magnesium phosphide (Mg3P2) (Pn-3m), selenium substitutional on phosphorus (Se_P), 6.25% Se
functional: PBEsol
remark: doubtful
total spin moment per cell: 0.180 μB
maximum atom-resolved spin moment: 0.001 μB

β-Y2Si2O7(110) surface, 10.7 Å film
functional: PBEsol
surface energy: 1.04 J m-2

cobalt carbide (Co2C) (Pnnm), (100) surface plane, 4.3 Å film
functional: LDA
N(E) within ~0.2 eV of E_F: 1.349 states/eV per atom
spin polarization near E_F: -45.51 %
maximum atom-resolved spin moment: 0.754 μB

SnSb2Te4 (R-3m), 2D sheet, 1 layer
functional: LDA
cleavage energy: 0.31 J m-2